Simulation summary

crystal; space group; system; functional; remark; result
Ge; Fd-3m; ordered alloy with As on 1 of 16 Ge sites, neutral Ge15As cell of symmetry F-43m, in tension along [111], other stresses relaxed; HSE06 on r2SCAN geometries; on a coarse k-mesh that may miss the band edges; bandgap between the highest occupied and lowest unoccupied states at the maximum of the r2SCAN stress–strain curve (zero if the guest species contributes free carriers) 0.00 eV
amorphous SnO2; -; one H2 molecule, at one cell's bottleneck, in a ring of 5 Sn and 5 O atoms, centred 1.66 Å from the nearest atom of the undisturbed glass, closest contact H to O 1.70 Å; r2SCAN+rVV10; "a learned potential made the glass; for the intact gas, which may also react with the glass"; "length of the diffusive jump over the energy barrier 3.9 Å; largest net atomic displacement in the glass network on barrier crossing 0.5 Å; single-jump Ea from the less stable side (coarser settings) 0.34 eV; hopping barrier for that one jump from its deeper minimum, using coarser settings 1.02 eV"